DFT results

cadmium uranium bromide (CdUBr₆) in C2/m, monoclinic
functional: r2SCAN+rVV10 shifted to the HSE06 gap
refractive index at 589 nm (along a): 1.89
refractive index at 589 nm (along b): 1.89
refractive index at 589 nm (along c): 1.96

silver hafnium fluoride (Ag₃HfF₇) in Cm, monoclinic
functional: r2SCAN shifted to the HSE06 gap
refractive index at 589 nm (perpendicular to the bc plane): 1.67
refractive index at 589 nm (along b): 1.71
refractive index at 589 nm (along c): 1.73

Hg₃MoSe₂F₆ in P1̄, triclinic
functional: r2SCAN+U shifted to the HSE06 gap
refractive index at 589 nm (at 27° from a): 2.15
refractive index at 589 nm (at 4° from b): 2.33
refractive index at 589 nm (at 46° from c): 2.48

calcium rhodium tantalum oxide (Ca₂RhTaO₆) in P2₁/c, monoclinic
functional: r2SCAN shifted to the HSE06 gap
refractive index at 589 nm (at 18° from c): 2.30
refractive index at 589 nm (at 52° from a): 2.32
refractive index at 589 nm (along b): 2.34

BaMn₂FeSi₂O₉ in C2, monoclinic
functional: r2SCAN+U shifted to the HSE06 gap
refractive index at 589 nm (at 17° from a): 1.93
refractive index at 589 nm (along b): 2.00
refractive index at 589 nm (at 11° from c): 2.07

BaAg₂SiSe₃S in Cm, monoclinic
functional: r2SCAN+rVV10 shifted to the HSE06 gap
refractive index at 589 nm (at 5° from a): 2.54
refractive index at 589 nm (nearly perpendicular to the ab plane): 2.76
refractive index at 589 nm (along b): 2.78

CuZrF6 in C2/m
functional: r2SCAN shifted to the HSE06 gap
refractive index at 589 nm (at 60° from a): 1.42
refractive index at 589 nm (along b): 1.44
refractive index at 589 nm (at 18° from c): 1.44

iron zirconium iodide (FeZrI₆) in P3̄1m, trigonal
functional: r2SCAN+U+rVV10 shifted to the HSE06 gap
refractive index at 589 nm (across c): 2.52
refractive index at 589 nm (along c): 2.76

manganese niobium vanadium oxide (Mn₂NbV₃O₁₂) in C2/m, monoclinic
functional: r2SCAN+U shifted to the HSE06 gap
refractive index at 589 nm (at 6° from c): 2.45
refractive index at 589 nm (along b): 2.45
refractive index at 589 nm (nearly perpendicular to the bc plane): 2.78

rubidium mercury gold chloride (Rb₂HgAuCl₆) in C2/m, monoclinic
functional: r2SCAN+rVV10 shifted to the HSE06 gap
refractive index at 589 nm (nearly perpendicular to the ab plane): 1.89
refractive index at 589 nm (along b): 1.92
refractive index at 589 nm (at 10° from a): 1.97

thallium cerium samarium sulfide (Tl₂CeSmS₄) in P2/m, monoclinic
functional: r2SCAN+rVV10 shifted to the HSE06 gap
refractive index at 589 nm (along a): 2.49
refractive index at 589 nm (along b): 2.49
refractive index at 589 nm (perpendicular to the ab plane): 2.50

C₁₃H₁₉BO₃ in P1̄, triclinic
functional: r2SCAN+rVV10 shifted to the HSE06 gap
refractive index at 589 nm (at 41° from c): 1.55
refractive index at 589 nm (at 52° from c): 1.76
refractive index at 589 nm (at 35° from b): 1.80

C4H16ClN8NpO6 in C2/c
functional: r2SCAN+rVV10 shifted to the HSE06 gap
refractive index at 589 nm (at 36° from c): 1.59
refractive index at 589 nm (along b): 1.60
refractive index at 589 nm (at 47° from a): 1.69

C₈H₆Br₄ in P1̄, triclinic
functional: r2SCAN+rVV10 shifted to the HSE06 gap
refractive index at 589 nm (at 36° from b): 1.91
refractive index at 589 nm (at 24° from a): 1.92
refractive index at 589 nm (at 48° from c): 1.99

rubidium barium lanthanum telluride (RbBa₂LaTe₄) in P2/m, monoclinic
functional: r2SCAN+rVV10 shifted to the HSE06 gap
refractive index at 589 nm (at 44° from c): 2.67
refractive index at 589 nm (along b): 2.72
refractive index at 589 nm (at 26° from a): 2.89

potassium samarium selenide (KSmSe₂) in R3̄m, rhombohedral
functional: r2SCAN+rVV10 shifted to the HSE06 gap
refractive index at 589 nm (across c): 2.50
refractive index at 589 nm (along c): 2.31

NaCa₃SbO₆ in R3̄c, rhombohedral
functional: r2SCAN shifted to the HSE06 gap
refractive index at 589 nm (across c): 1.84
refractive index at 589 nm (along c): 1.82

C₂H₆MnO₆S in Fddd, orthorhombic
functional: r2SCAN+U+rVV10 shifted to the HSE06 gap
refractive index at 589 nm (along a): 1.65
refractive index at 589 nm (along b): 1.60
refractive index at 589 nm (along c): 1.61

C9H14CuF3O3S in P-1
functional: r2SCAN+rVV10 shifted to the HSE06 gap
refractive index at 589 nm (at 27° from a): 1.58
refractive index at 589 nm (at 30° from b): 1.61
refractive index at 589 nm (at 33° from c): 1.64

potassium thallium cobalt oxide (K₃Tl₃CoO₈) in R3̄m, rhombohedral
functional: r2SCAN shifted to the HSE06 gap
refractive index at 589 nm (across c): 2.38
refractive index at 589 nm (along c): 2.03

C₂₄H₂₀N₄O₄ in P1̄, triclinic
functional: r2SCAN+rVV10 shifted to the HSE06 gap
refractive index at 589 nm (at 37° from a): 1.57
refractive index at 589 nm (at 55° from b): 1.97
refractive index at 589 nm (at 26° from c): 2.24

Na₂Sn(BO₃)₂ in R3̄, rhombohedral
functional: r2SCAN shifted to the HSE06 gap
refractive index at 589 nm (across c): 1.70
refractive index at 589 nm (along c): 1.63

rubidium sodium thallium bromide (Rb₄NaTl₃Br₈) in R3̄m, rhombohedral
functional: r2SCAN+rVV10 shifted to the HSE06 gap
refractive index at 589 nm (across c): 1.87
refractive index at 589 nm (along c): 1.86

K4CeY3Se8 in R-3m
functional: r2SCAN+rVV10 shifted to the HSE06 gap
refractive index at 589 nm (across c): 2.19
refractive index at 589 nm (along c): 2.08

C11H10Br2O3 in P21
functional: r2SCAN+rVV10 shifted to the HSE06 gap
refractive index at 589 nm (at 5° from a): 1.66
refractive index at 589 nm (nearly perpendicular to the ab plane): 1.82
refractive index at 589 nm (along b): 2.02

potassium tin oxide (K₂SnO₂) in P2₁2₁2₁, orthorhombic
functional: r2SCAN shifted to the HSE06 gap
refractive index at 589 nm (along a): 1.96
refractive index at 589 nm (along b): 2.08
refractive index at 589 nm (along c): 1.96

calcium palladium antimonide (Ca₃PdSb₂) in Pnma, orthorhombic
functional: r2SCAN+rVV10 shifted to the HSE06 gap
refractive index at 589 nm (along a): 3.77
refractive index at 589 nm (along b): 3.99
refractive index at 589 nm (along c): 3.49

Cs₂Gd₂TeS₃ in P3m1, trigonal
functional: r2SCAN+rVV10 shifted to the HSE06 gap
refractive index at 589 nm (across c): 2.64
refractive index at 589 nm (along c): 2.43

CsLiBaBr4 in P21/m
functional: r2SCAN+rVV10 shifted to the HSE06 gap
refractive index at 589 nm (along b): 1.77
refractive index at 589 nm (perpendicular to the bc plane): 1.78
refractive index at 589 nm (along c): 1.80

strontium titanium fluoride (SrTiF₅) in P2₁/c, monoclinic
functional: r2SCAN+U shifted to the HSE06 gap
refractive index at 589 nm (at 18° from c): 1.52
refractive index at 589 nm (along b): 1.52
refractive index at 589 nm (at 13° from a): 1.55

SrCa(O2)2 in C2/m
functional: r2SCAN shifted to the HSE06 gap
refractive index at 589 nm (at 36° from c): 1.68
refractive index at 589 nm (along b): 1.69
refractive index at 589 nm (at 34° from a): 1.87

RbCu(SeO₄)₂ in C2/m, monoclinic
functional: r2SCAN shifted to the HSE06 gap
refractive index at 589 nm (at 21° from c): 1.73
refractive index at 589 nm (at 48° from a): 2.44
refractive index at 589 nm (along b): 2.52